[PET-OMat-S (machine-learned potential)] orthorhombic RhNiCuAl3 (Amm2): softest optical mode frequency at q = 0 (negative if unstable) = 69.07 cm^-1
[MACE-MPA-0 (machine-learned potential)] orthorhombic scandium tantalate (ScTaO4) (Cmc2_1): softest optical mode frequency at q = 0 (negative if unstable) = 61.17 cm^-1
[PET-MAD-S 1.6 (machine-learned potential)] monoclinic Pb2AsPS6 (C2/m): softest optical mode frequency at q = 0 (negative if unstable) = -220.4 cm^-1
[r²SCAN] orthorhombic cadmium stannate: softest optical mode frequency at q = 0 (negative if unstable) = 76.93 cm^-1
[PET-OMat-S (machine-learned potential)] GeSn2 (I-4m2): softest optical mode frequency at q = 0 (negative if unstable) = 40.31 cm^-1
[r²SCAN] monoclinic aluminum sulfide (Al2S3) (Cc), on the lattice of Ga2S3: softest optical mode frequency at q = 0 (negative if unstable) = 87.77 cm^-1
[AM05] tetragonal NaGa4 (I4/mmm): softest optical mode frequency at q = 0 (negative if unstable) = 48.80 cm^-1
[PET-OMat-S+D3(BJ) (machine-learned potential)] TiGeC2 (P63mc): softest optical mode frequency at q = 0 (negative if unstable) = 77.14 cm^-1
[PBE+D3(BJ)] rhombohedral Cd2SbCl (R3m): softest optical mode frequency at q = 0 (negative if unstable) = 19.79 cm^-1
[GGA-PBE] trigonal ordered Sc0.5Al0.5N (P3m1), +3% biaxial strain in the (0001) plane, other dimensions held: softest optical mode frequency at q = 0 (negative if unstable) = 211.0 cm^-1, ε∞ (isotropic average) = 5.958
[r²SCAN] HfSiC2 (R3m): softest optical mode frequency at q = 0 (negative if unstable) = 140.7 cm^-1
[PET-MAD-S 1.6 (machine-learned potential)] In3PSb2 (I-4m2): softest optical mode frequency at q = 0 (negative if unstable) = 42.77 cm^-1
[revPBE] tetragonal ordered Sn0.25Si0.75 (P-4m2), +1.5% uniaxial strain along [110]: softest optical mode frequency at q = 0 (negative if unstable) = 101.8 cm^-1
[rigid-ion Morse (force field)] MgZnSnO4 (Imma): softest optical mode frequency at q = 0 (negative if unstable) = 105.2 cm^-1
[MACE-MPA-0 (machine-learned potential)] trigonal ScGaAl2N4 (P3m1): softest optical mode frequency at q = 0 (negative if unstable) = 89.88 cm^-1
[GGA-PBEsol] HfZrO4 (Cmmm): softest optical mode frequency at q = 0 (negative if unstable) = 109.8 cm^-1, ε∞ (isotropic average) = 4.934, mean long-wavelength refractive index = 2.221
[r²SCAN] 2H-SiC (P63mc), -1.5% biaxial strain in the (0001) plane: softest optical mode frequency at q = 0 (negative if unstable) = 270.3 cm^-1
[PET-MAD-S 1.6 (machine-learned potential)] SnSi3Ge4 (P-4m2), +0.8% uniaxial strain along [001]: softest optical mode frequency at q = 0 (negative if unstable) = 62.48 cm^-1
[SevenNet-0 (machine-learned potential)] hexagonal NbSiC2 (P6_3mc) (remark: doubtful: it relaxed to a cell whose proportions differ from the given one's by over 8%): softest optical mode frequency at q = 0 (negative if unstable) = 85.81 cm^-1
[GFN1-xTB (tight binding)] Ge3Si (P3m1), +2.4% biaxial strain in the (0001) plane, other dimensions held: softest optical mode frequency at q = 0 (negative if unstable) = 47.08 cm^-1
[GGA-PBEsol] cubic Mo3Ag (Pm-3m): softest optical mode frequency at q = 0 (negative if unstable) = 156.3 cm^-1
[MACE-MPA-0 (machine-learned potential)] IrO2, sheet, +1% biaxial strain in its plane: softest optical mode frequency at q = 0 (negative if unstable) = 379.2 cm^-1
[SevenNet-0 (machine-learned potential)] tetragonal Mg2TiCrO6 (P4/mmm): softest optical mode frequency at q = 0 (negative if unstable) = -241.2 cm^-1
[GGA-PBEsol] CdCuAl2 (P-3m1): softest optical mode frequency at q = 0 (negative if unstable) = 84.37 cm^-1